Computed values

Task: estimate the DFT (r2SCAN) result for ordered Sn₀.₅Ge₀.₁₂₅Si₀.₃₇₅ (space group No. 8).
Answer: volume 27.5 Å³ per atom

Task: estimate the DFT-PBEsol result for In2Te (space group P63/mmc).
Answer: density of states within about 0.2 eV of the Fermi level 0.405 states/eV per atom